Calculated properties

amorphous SiO2 with 4.1 OH per nm², those unreacted O-H bonds that were held in place (4 per cell) around the step O-H* + SiCl4 → O-SiCl3* + HCl, 1.5 nm² cell by finite-field PBEsol (remark: not checked against measurements; one small patch, and a learned potential made the glass; another conformer than in r2SCAN+rVV10; the product may have lower forms; each bond is taken as a local mode) → summed infrared intensity of their stretches (after the step, field normal to the surface) 38 km/mol
hydroxylated m-HfO2(-111) with 2.3 terminal and 2.3 bridging OH groups per nm², those unreacted O-H bonds that were held in place (4 per cell) around the step O-MoF5* + H2O → O-MoF4(OH)* + HF (earlier: MoF6 binds at O-H and loses F as HF), A_cell = 1.3 nm² by finite-field PBEsol (remark: not checked against measurements; other bonds also changed, which the equation doesn't show; each bond is taken as a local mode) → summed infrared intensity of their stretches (before the step, field normal to the surface) 56 km/mol